Computed values

Compound; Space group; Case; Theory; Result
tetragonal Sc4IrZn3; P4/mmm; -; HSE06; ΔHf -0.6 eV atom⁻¹
orthorhombic Mg3ZnO4; Pmmm; pressurized to 8 GPa; SCAN+rVV10; volume per atom 9 Å3/atom
trigonal GaAlN2; P3m1; biaxially strained by +1.2% in the (10-10) plane; SevenNet-l3i5+D3(BJ) (machine-learned potential); volume per atom 11 Å3/atom
rhombohedral RbBrF6; R-3m; -; optB88-vdW; volume per atom 16 Å3/atom